DFT results

Q: What does DFT (r2SCAN) give for Li6Au3Tl in P21/m?
A: The rms electron velocity at the Fermi level is 5.59 10⁵ m/s, the ωp,a is 3.35 eV, the plasma frequency along the b axis is 4.33 eV and the ωp,c is 3.07 eV.

Task: estimate the DFT (r2SCAN) result for Ca2Si3 in Cmcm.
Answer: rms electron velocity at the Fermi level 5.11 10⁵ m/s, ωp,a 2.46 eV, plasma frequency along the b axis 1.97 eV and ωp,c 5.38 eV

Q: What does DFT (r2SCAN) give for Ni3Sn4 in C2/m?
A: The rms electron velocity at the Fermi level is 6.44 10⁵ m/s, the ωp,a is 4.08 eV, the plasma frequency along the b axis is 5.74 eV and the ωp,c is 4.85 eV.

Q: What does DFT (r2SCAN) give for Pd4Cu3 in C2/m?
A: The rms electron velocity at the Fermi level is 4.64 10⁵ m/s, the ωp,a is 4.77 eV, the plasma frequency along the b axis is 6.09 eV and the ωp,c is 4.81 eV.